DFT results

According to PET-OMAD-S (machine-learned potential), rhombohedral HfPd2Te6 (R-3, rhombohedral) (remark: doubtful: the cell and its end members may not have kept one structure) has a mixing enthalpy with respect to P-3m1 PdTe2 and P-3m1 HfTe2 of 122.2 meV per atom.